We ran r²SCAN on intermetallic LuFeZn$_{4}$ in F$\bar{4}$3m and found that its total magnetic moment per atom is 0.2 μB/atom. We ran HSE06 on η-manganese(II) nitride (FM) and found that its total magnetic moment per atom is 2.3 μB/atom. We ran PBEsol on Ag$_{2}$FeSe$_{2}$O$_{6}$ in R$\bar{3}$m (remark: not the ground state) and found that its total magnetic moment per atom is 0.4 μB/atom. We ran LDA on AlB2-type CrB2 in P6/mmm (+0.5% uniaxial strain along [0001]) and found that its total magnetic moment per atom is 0.0 μB/atom. We ran PBEsol on intermetallic FeCu$_{2}$ in Fmmm (biaxially strained by +0.75% in the (001) plane) (remark: not the ground state) and found that its total magnetic moment per atom is 0.0 μB/atom. We ran r²SCAN on VS$_{2}$ (vanadium disulfide) in Pa$\bar{3}$ (UUDD spin arrangement) and found that its total magnetic moment per atom is 0.0 μB/atom. When intermetallic Mn$_{2}$Ga$_{3}$ in P$\bar{3}$m1 (biaxially strained by -3.6% in the (0001) plane, cell otherwise fixed) is calculated with v2-sregTM, the total magnetic moment per atom is 0.7 μB/atom. We ran r²SCAN on hcp nickel in P6$_{3}$/mmc and found that its total magnetic moment per atom is 0.7 μB/atom. As measured, Ni (fcc, Fm-3m) has a saturation moment per atom of 0.61 μB (0 K).